[r2SCAN meta-GGA] Ga5AlN3As3 (P3m1, No. 156), +1.2% (0001) biaxial strain: lattice constant a = 3.612 Å, lattice constant c = 17.88 Å, density = 5.282 g/cm³, mean distance to the nearest neighbour = 2.101 Å, shortest distance from N to its first shell of neighbours = 1.957 Å, longest distance from N to its first shell of neighbours = 2.148 Å
[PET-OMat-S (machine-learned potential)] Ti3Nb2C4 (C2/m, No. 12): formation energy = -0.77 eV per atom
[PET-MAD-S 1.6 (machine-learned potential)] MoCr5AlGa (Pmm2, No. 25), +1.2% (001) biaxial strain: energy relative to the unstrained cell = 4.482 meV/atom, mean in-plane stress, positive in tension = 4.748 GPa
[HSE06+D3] WMo2Se6 (P-6m2, No. 187), -1.5% (0001) biaxial strain: volume = 20.3 Å³ per atom
[r2SCAN meta-GGA] YB6 (Pm-3m, No. 221), +2% [111] uniaxial strain: lattice constant a = 4.096 Å, density = 3.717 g/cm³, mean distance to the nearest neighbour = 1.823 Å, shortest distance from B to its first shell of neighbours = 1.630 Å, longest distance from B to its first shell of neighbours = 1.746 Å, mean transverse strain = -0.794 %; vs lab value: unstrained YB6 (CaB6 type, Pm-3m): a = 4.103 Å (polycrystal, prepared from elements); unstrained YB6 (Pm-3m): density = 3.72 g/cm³ (288 K)
[GGA-PBEsol] Mg2CdZnTe4 (Cm, No. 8), -0.5% [001] uniaxial strain: electron effective mass = 0.13 electron masses
[AM05] ordered Ge0.5Si0.5O2 (P-421m, No. 113), +1.6% (001) biaxial strain: electron effective mass = 0.35 electron masses
[GGA-PBEsol] LaRuPbSi (P21/m): lowest optical phonon at the zone centre (negative if imaginary) = 44.07 cm⁻¹
[LAK] InAlBAs3 (P3m1, No. 156), 33% unlike-species pairs, P3m1 ordering: theoretical band gap = 0.00 eV
[HSE06+D3] CO2 (R-3c, No. 167): lowest optical phonon at the zone centre (negative if imaginary) = 23.34 cm⁻¹
[HSE06 hybrid DFT] Pb3Zn3SeTe5 (Cm, No. 8), cell parameters taken from Pb3Cd3SeTe5: theoretical band gap = 0.55 eV
[PBEsol+DMFT] RhTeCl (C2/m): largest lasting moment of a d shell in the paramagnet = 0.000 μB, largest instantaneous moment of a d shell = 1.145 μB
[MACE-MPA-0 (machine-learned potential)] HfNiSi2 (Cmcm, No. 63) (remark: without LO-TO splitting): highest zone-center phonon = 486 cm⁻¹
[EV93] CaTiGe2O7 (C2, No. 5), +1% (001) biaxial strain: theoretical band gap = 3.29 eV
[HSE12s] Pd3Se4 (C2/m, No. 12): density of states within about 0.2 eV of the Fermi level = 0.352 states/eV per atom
[r2SCAN+rVV10] SbSiSe (P4/nmm, No. 129): density of states within about 0.2 eV of the Fermi level = 0.560 states/eV per atom